1. alpha-zirconium oxide phosphate (C2/m): DFT-r2SCAN bulk modulus 87 GPa